Relaxed structures from a DFT study of interstitial C near the interface of Al2O3 on 4H-SiC(0001)

They can include metastable forms and reference structures, such as a clean host or a free molecule. Learned potentials proposed many of the starting structures, and made any amorphous part.

A periodic cell (Al100C151H8O162Si150, charge -3, net moment 1 μB), relaxed in HSE06:
571
Lattice="10.6706 11.0892 0 -11.5242 11.0892 0 0.2194 0.2714 24.2736" pbc="T T T"
C -3.364 11.864 0.107
C 7.767 11.871 0.134
C -7.228 15.532 0.097
C -4.614 6.635 0.21
C 0.428 8.212 0.206
C -5.517 9.578 0.242
C 5.59 9.641 0.207
C -1.206 14.157 0.232
C -4.216 14.813 0.228
C 3.852 15.517 0.186
C -5.032 17.773 0.247
C 0.003 19.293 0.183
C -2.847 19.988 0.216
C -0.764 3.081 0.254
C -3.788 3.72 0.257
C -7.647 7.491 0.287
C 3.43 7.538 0.274
C -2.437 8.898 0.268
C -8.488 10.301 0.293
C 2.577 10.491 0.291
C -0.384 11.163 0.281
C -6.363 12.568 0.273
C 4.748 12.6 0.332
C 0.075 0.126 0.387
C 1.292 5.229 0.361
C -1.635 5.972 0.447
C 1.784 13.428 0.37
C 0.849 16.32 0.373
C -2.073 17.05 0.421
C -9.328 13.322 0.494
Si 4.739 6.181 0.736
Si -2.483 2.51 0.816
Si -6.356 6.179 0.77
Si -4.212 8.379 0.814
Si 6.896 8.406 0.811
Si -5.056 11.321 0.789
Si 6.063 11.354 0.825
Si -2.934 13.588 0.785
Si -5.943 14.336 0.795
Si 1.283 18.098 0.848
Si 2.653 3.992 0.868
Si -3.368 5.438 0.908
Si 1.703 7.011 0.859
Si 3.918 9.218 0.912
Si -10.149 9.838 0.919
Si 0.865 9.893 0.892
Si 9.008 10.644 0.851
Si -2.117 10.669 0.85
Si -8.055 12.024 0.861
Si 0.024 12.918 0.871
Si 5.172 14.351 0.861
Si -3.806 16.525 0.895
Si 0.469 1.864 0.973
Si -1.188 7.698 0.991
Si -7.186 9.168 0.98
Si 3.058 12.166 0.993
Si 2.202 15.143 1.002
Si -1.611 18.775 0.954
Si -0.379 4.742 1.076
Si -0.83 15.817 1.056
C -2.501 2.51 2.745
C -6.361 6.21 2.719
C 4.729 6.219 2.689
C -4.192 8.414 2.738
C 6.902 8.437 2.727
C -5.065 11.372 2.723
C 6.039 11.384 2.74
C -2.933 13.594 2.725
C -5.937 14.341 2.723
C 0.47 1.806 2.844
C 2.614 4.01 2.783
C -3.369 5.461 2.799
C 1.749 6.965 2.77
C -7.194 9.169 2.845
C 3.887 9.206 2.787
C -10.205 9.907 2.802
C 0.909 9.919 2.783
C -2.085 10.657 2.756
C 9.014 10.654 2.754
C -8.056 12.109 2.779
C 3.04 12.146 2.836
C 0.057 12.879 2.773
C 5.167 14.35 2.766
C -3.802 16.549 2.786
C 1.321 18.05 2.77
C -1.652 18.785 2.825
C -0.381 4.738 2.902
C -1.218 7.7 2.851
C 2.183 15.109 2.851
C -0.816 15.82 2.887
Si -1.24 1.29 3.415
Si -2.102 4.227 3.44
Si -5.084 4.988 3.396
Si 3.043 5.734 3.381
Si -2.938 7.193 3.418
Si -5.908 7.927 3.389
Si 5.179 7.935 3.353
Si -8.91 8.678 3.429
Si 2.184 8.683 3.409
Si -0.807 9.435 3.418
Si -3.793 10.149 3.377
Si 7.311 10.155 3.384
Si -6.763 10.896 3.412
Si 4.339 10.908 3.418
Si -9.762 11.636 3.414
Si 1.322 11.64 3.417
Si -1.666 12.38 3.389
Si -4.649 13.104 3.35
Si 6.46 13.113 3.375
Si -7.629 13.848 3.384
Si 3.477 13.875 3.441
Si -2.541 15.309 3.425
Si -5.522 16.066 3.366
Si 2.616 16.843 3.415
Si -0.372 17.562 3.449
Si -3.369 18.28 3.399
Si -1.236 20.513 3.422
Si 0.923 3.513 3.462
Si 0.062 6.476 3.461
Si 0.474 14.59 3.454
C 0.915 3.509 5.34
C -2.094 4.237 5.326
C 3.04 5.729 5.289
C 0.055 6.468 5.337
C -2.941 7.201 5.312
C -5.919 7.933 5.296
C 5.171 7.936 5.268
C 2.184 8.679 5.302
C -0.805 9.433 5.307
C -3.795 10.153 5.284
C 7.304 10.155 5.283
C -6.776 10.899 5.306
C 4.322 10.9 5.303
C -9.767 11.634 5.308
C 1.327 11.637 5.305
C -1.661 12.381 5.293
C 9.431 12.378 5.309
C -4.651 13.109 5.27
C 6.449 13.114 5.282
C -7.632 13.853 5.292
C 3.468 13.861 5.322
C 0.479 14.59 5.331
C -2.526 15.323 5.315
C -5.512 16.072 5.276
C 5.59 16.078 5.297
C 2.613 16.825 5.312
C -0.374 17.556 5.33
C -3.371 18.289 5.295
C 1.754 19.766 5.32
C -1.236 20.518 5.31
Si 0.477 1.777 5.929
Si 2.625 4.003 5.93
Si -0.378 4.737 5.944
Si -3.373 5.479 5.931
Si 4.744 6.213 5.916
Si 1.765 6.952 5.936
Si -1.234 7.704 5.929
Si -4.223 8.434 5.932
Si 6.873 8.43 5.913
Si -7.201 9.172 5.929
Si 3.895 9.168 5.916
Si 0.904 9.909 5.926
Si -2.094 10.657 5.918
Si 9.005 10.654 5.925
Si -5.074 11.386 5.917
Si 6.028 11.387 5.914
Si -8.058 12.13 5.924
Si 3.036 12.13 5.923
Si 0.046 12.864 5.93
Si -2.956 13.601 5.923
Si 8.146 13.604 5.933
Si -5.924 14.347 5.91
Si 5.18 14.354 5.922
Si 2.186 15.096 5.936
Si -0.813 15.827 5.933
Si -3.806 16.564 5.916
Si 4.32 17.312 5.937
Si 1.332 18.047 5.949
Si -1.665 18.791 5.927
Si 0.476 21 5.934
C 0.472 1.776 7.811
C 2.621 4.002 7.819
C -0.383 4.735 7.825
C -3.367 5.485 7.811
C 4.745 6.213 7.814
C 1.759 6.945 7.821
C -1.237 7.705 7.805
C -4.231 8.437 7.822
C 6.869 8.433 7.802
C -7.211 9.175 7.826
C 3.887 9.168 7.809
C 0.906 9.9 7.808
C -2.096 10.657 7.805
C 9.001 10.657 7.805
C -5.084 11.382 7.806
C 6.016 11.383 7.796
C -8.063 12.132 7.811
C 3.034 12.129 7.803
C 0.053 12.861 7.811
C -2.956 13.602 7.815
C 8.137 13.607 7.819
C -5.916 14.354 7.807
C 5.179 14.358 7.807
C 2.185 15.09 7.819
C -0.809 15.828 7.814
C -3.794 16.574 7.801
C 4.317 17.312 7.826
C 1.331 18.039 7.831
C -1.663 18.795 7.804
C 0.476 20.993 7.817
Si -0.821 3.002 8.434
Si -1.661 5.985 8.445
Si 3.463 7.442 8.449
Si 0.471 8.171 8.444
Si -2.524 8.931 8.443
Si 8.575 8.932 8.44
Si 5.592 9.659 8.448
Si 2.607 10.407 8.442
Si -0.378 11.128 8.427
Si -3.395 11.872 8.447
Si 7.71 11.876 8.439
Si -6.351 12.628 8.439
Si 4.746 12.628 8.418
Si -9.34 13.367 8.435
Si 1.763 13.364 8.439
Si -1.239 14.095 8.417
Si 3.894 15.585 8.442
Si -2.091 17.076 8.44
Si -0.806 22.223 8.432
Si 1.329 5.218 8.456
Si -4.642 6.708 8.465
Si -5.511 9.665 8.483
Si -8.492 10.41 8.46
Si -4.216 14.865 8.46
Si 6.878 14.866 8.459
Si -7.195 15.573 8.463
Si 0.899 16.315 8.457
Si -5.07 17.796 8.453
Si 3.035 18.545 8.47
Si 0.045 19.266 8.455
C 2.174 2.286 10.327
C -0.844 2.989 10.312
C -1.648 6.002 10.314
C 3.45 7.436 10.344
C 0.476 8.157 10.334
C -2.53 8.937 10.316
C 8.57 8.945 10.317
C 5.577 9.655 10.346
C 2.603 10.417 10.342
C -0.372 11.114 10.308
C -3.42 11.866 10.344
C 7.682 11.871 10.33
C -6.359 12.638 10.309
C 4.742 12.641 10.284
C 1.769 13.367 10.347
C -1.237 14.087 10.288
C 3.891 15.58 10.331
C -2.071 17.099 10.311
C -5.067 17.798 10.338
C 0.054 19.252 10.344
C -0.808 22.212 10.309
C 1.321 5.201 10.357
C -4.636 6.701 10.351
C -5.526 9.655 10.396
C -8.503 10.423 10.361
C -4.193 14.89 10.372
C 6.881 14.889 10.371
C -7.194 15.56 10.376
C 0.898 16.298 10.355
C 3.026 18.543 10.364
Si 0.46 1.767 10.888
Si -0.418 4.725 10.941
Si 3.872 9.159 10.943
Si 0.903 9.871 10.941
Si -2.103 10.653 10.905
Si 8.995 10.667 10.916
Si 3.058 12.148 10.942
Si -8.063 12.164 10.939
Si 0.045 12.852 10.874
Si -2.943 13.594 10.855
Si 8.11 13.593 10.897
Si 5.178 14.355 10.921
Si 2.19 15.094 10.943
Si -0.836 15.827 10.929
Si 4.326 17.312 10.947
Si 2.609 3.988 10.962
Si -3.314 5.539 11.037
Si 4.758 6.213 10.951
Si 1.745 6.913 10.956
Si -1.248 7.723 10.961
Si -4.229 8.422 11.004
Si 6.869 8.432 10.986
Si -7.239 9.179 11.018
Si -5.154 11.383 11.031
Si 5.968 11.383 10.961
Si -5.883 14.333 10.995
Si -3.741 16.646 11.039
Si 1.327 18.012 10.983
Si -1.665 18.822 10.964
Si 0.462 20.975 10.954
H 0.469 1.741 12.367
H 4.724 6.213 12.442
H 0.047 12.816 12.352
H 4.301 17.271 12.438
O -0.542 4.662 12.522
O -1.991 10.726 12.535
O 9.092 10.782 12.546
O -2.937 13.497 12.511
O -0.935 15.79 12.517
O 2.644 3.983 12.641
O 1.822 6.864 12.618
O -1.351 7.895 12.611
O -4.172 8.272 12.594
O 6.909 8.348 12.585
O 3.754 9.249 12.59
O 0.889 9.652 12.581
O 5.739 11.427 12.583
O 3.194 12.224 12.611
O -8.027 12.282 12.578
O 7.97 13.534 12.552
O -5.754 14.227 12.626
O 5.149 14.281 12.586
O 2.331 15.108 12.617
O 1.421 17.945 12.629
O -1.767 19.018 12.613
O 0.39 20.782 12.59
O -3.072 5.68 12.672
O -7.386 9.268 12.66
O -5.396 11.446 12.657
O -3.538 16.884 12.653
Al 4.252 10.819 13.447
Al -3.392 18.596 13.532
Al -1.828 4.215 13.648
Al -2.981 7.46 13.59
Al -4.442 13.485 13.595
Al 3.534 13.994 13.568
Al 1.987 8.48 13.668
Al -0.906 9.432 13.695
Al -6.899 10.977 13.713
Al -1.875 12.171 13.69
Al 6.448 13.48 13.75
Al -2.035 15.243 13.741
Al 1.71 19.748 13.736
Al -1.292 20.574 13.704
Al 9.105 12.184 13.756
Al -8.073 13.729 13.795
Al 2.499 5.418 13.914
Al 2.137 16.604 13.896
O -0.885 2.698 14.188
O -1.112 13.742 14.166
O -0.531 11.149 14.343
O 10.477 11.21 14.442
O -8.461 10.353 14.504
O -3.502 12.151 14.511
O -3.678 14.873 14.514
O -3.425 3.821 14.572
O -2.371 8.912 14.626
O 2.709 10.16 14.562
O 7.495 12.139 14.593
O -6.809 12.738 14.642
O 4.688 13.037 14.608
O -2.778 20.043 14.612
O 3.759 4.299 14.747
O 2.871 7.091 14.704
O -9.568 12.965 14.725
O 3.489 15.506 14.71
O 2.463 18.237 14.701
O 0.463 8.703 14.776
Al 1.159 11.143 14.847
O 1.713 12.854 14.811
O 0.113 19.985 14.842
O 1.16 4.649 14.941
Al -10.003 11.127 14.866
O 0.851 15.714 14.936
Al 0.584 2.925 15.074
O -1.413 5.318 15.055
O 5.164 10.422 15.079
Al 0.378 13.961 15.055
O -1.742 16.386 15.138
O -3.539 6.873 15.24
O -3.885 17.98 15.203
O -5.826 10.359 15.28
Al -3.695 16.275 15.622
Al -3.286 5.184 15.739
Al -4.34 11.26 15.74
Al 6.657 11.179 15.759
Al 0.064 5.613 15.95
Al 3.838 9.639 16.031
Al -0.225 16.682 15.974
Al 4.269 12.52 16.221
Al -3.312 19.493 16.223
Al -2.977 8.437 16.255
Al -6.728 12.591 16.366
Al 3.967 15.531 16.41
Al -7.124 15.554 16.375
Al 2.87 7.215 16.457
O -5.329 15.591 16.461
Al 2.511 18.327 16.463
Al 0.377 8.658 16.619
O 0.622 10.735 16.563
O -0.392 13.496 16.626
O 0.643 18.063 16.61
O -0.089 2.46 16.703
O 1.015 6.918 16.694
Al -6.676 9.567 16.726
O -10.388 10.775 16.678
O -5.009 12.696 16.683
O 5.756 15.459 16.714
Al 0.044 19.78 16.681
O -6.436 7.717 16.767
O 4.545 8.042 16.811
O 2.325 8.922 16.812
O -8.509 8.994 16.939
O 7.381 10.03 16.885
O -3.574 10.157 16.87
O 5.916 12.452 16.852
O 3.466 11.147 16.953
O -1.385 8.485 17.133
O -7.404 11.218 17.139
O 3.612 13.895 17.14
O -1.762 19.606 17.126
O 3.236 5.617 17.241
O -7.445 14 17.21
O 2.764 16.608 17.244
O -2.365 5.096 17.318
O -2.943 15.88 17.301
Al -4.376 14.263 17.428
Al 0.425 1.056 17.611
O 0.196 4.838 17.588
Al -0.138 12.048 17.586
Al 6.387 14.014 17.622
O -0.166 15.876 17.611
Al -1.191 3.679 17.707
Al -1.419 14.583 17.692
O -4.245 18.485 17.701
O -3.838 7.502 17.764
Al 1.944 10.486 17.802
Al -8.92 10.614 17.79
O -2.824 13.498 17.882
O 8.074 13.627 17.858
Al 5.62 7.754 18.211
Al 1.734 5.423 18.314
Al -5.613 7.68 18.336
O -5.66 9.515 18.333
O -9.497 12.367 18.316
Al -2.518 6.518 18.393
O 1.462 12.204 18.366
Al 1.414 16.299 18.413
Al -3.157 17.273 18.41
O 0.571 9.132 18.583
Al -4.129 10.316 18.62
O -1.311 11.177 18.588
Al 2.861 13.236 18.598
O 0.197 19.917 18.594
Al 7.124 10.29 18.67
Al -8.257 13.542 18.712
O 5.556 9.465 18.91
O 10.017 11.534 18.885
Al -1.242 9.16 18.951
O -5.106 14.579 18.992
Al -1.556 19.736 18.97
O 2.172 3.812 19.143
O -0.866 13.688 19.219
O 1.918 14.66 19.189
O -0.804 3.031 19.332
O 2.682 10.078 19.302
Al -2.367 12.472 19.338
O 5.83 14.477 19.341
O -1.808 17.991 19.283
O -1.336 7.324 19.422
O -8.564 10.169 19.436
Al 8.649 12.718 19.383
O -5.577 6.247 19.512
O 5.317 6.48 19.54
O 8.283 9.311 19.508
O -4.169 11.935 19.483
O 6.963 11.899 19.473
O 4.179 12.274 19.474
O -7.387 7.867 19.596
O -2.985 9.405 19.6
O 1.668 6.636 19.66
Al 4.301 10.433 19.711
O -7.038 12.603 19.731
O 1.208 17.47 19.721
Al 1.587 19.509 19.738
O -2.85 5.456 19.8
Al 1.777 8.531 19.822
O -3.6 16.473 19.877
Al -4.489 5.001 19.995
Al 0.761 3.201 20.066
Al 0.578 13.951 20.136
Al -5.309 16.022 20.127
Al -5.421 13.335 20.214
Al -7.59 11.107 20.484
Al 5.474 13.12 20.46
O 3.439 8.35 20.584
Al 10.569 11.287 20.696
O 0.977 1.662 20.833
Al -6.704 6.885 20.825
O -1.256 20.495 20.768
Al -1.648 6.336 20.934
Al -2.188 17.268 20.921
Al 4.438 7.067 21.029
O -0.933 9.695 20.982
O -6.434 14.82 20.963
O 9.06 12.162 21.144
O 1.074 12.476 21.066
O 0.486 4.507 21.152
O -1.952 12.205 21.172
O 0.25 15.262 21.228
Al -2.66 9.198 21.394
Al 8.527 9.164 21.35
Al 1.001 16.962 21.432
Al 1.483 5.983 21.451
O 1.367 9.171 21.52
O 4.522 10.457 21.48
Al -0.405 11.36 21.482
O -6.684 10.098 21.567
O 3.969 13.699 21.583
O 2.969 16.655 21.608
O -3.258 18.505 21.61
O 1.266 19.817 21.556
O 3.344 5.824 21.652
O -2.87 7.404 21.688
O -4.297 13.449 21.74
O -0.604 17.903 21.711
O -4.626 5.047 21.811
O -0.112 6.976 21.751
O -5.432 7.749 21.772
O 6.751 13.39 21.812
O 5.744 7.97 21.869
O 7.262 10.332 21.934
O -8.579 11.425 21.882
O -3.94 10.305 22.002
O -2.274 15.74 22.029
O -4.969 16.398 21.97
O -1.906 4.74 22.12
Al 3.012 9.435 22.071
Al 2.554 12.583 22.131
O 2.755 3.2 22.278
Al 4.066 4.305 22.333
Al -3.344 11.995 22.341
Al -9.521 12.787 22.323
Al 7.813 11.989 22.377
Al -0.39 19.657 22.38
O -0.446 21.857 22.437
Al -4.252 6.724 22.53
Al -0.056 8.635 22.516
Al 5.738 9.645 22.517
Al -3.893 15.073 22.536
Al -3.439 3.914 22.578
Al -5.463 9.416 22.556
Al -8.243 9.767 22.636
Al 3.506 15.234 22.598
Al -4.603 17.983 22.593
Al -0.292 4.332 22.772
Al -0.69 15.308 22.752
O -1.791 9.139 23.139
O 2.739 11.028 23.071
O -0.067 11.35 23.139
O -2.216 20.178 23.085
O 1.151 5.367 23.241
O -7.424 8.212 23.19
O 3.568 8.204 23.162
O 2.186 13.944 23.194
O 0.779 16.378 23.237
C -10.856 11.66 23.318
H -6.19 12.824 23.449
H 4.937 12.876 23.512
H -1.374 6.318 23.634
H -1.785 17.374 23.606
